Calculated properties

crystal	space group	case	functional	result
C49 ZrSi₂	-	ε = +3% along [100], all other strain components zero	DFT-r2SCAN	mean distance to the closest neighbouring atom 2.600 Å; minimum first-shell coordination distance d_min of Si 2.402 Å; largest Si–ligand distance in the first coordination shell 3.021 Å
Hf₃VC₄	Pmmm, no. 47	using the Hf₃TaC₄ cell parameters	DFT-r2SCAN	mean distance to the closest neighbouring atom 2.262 Å; average V-site bond length (6 nearest neighbors) 2.253 Å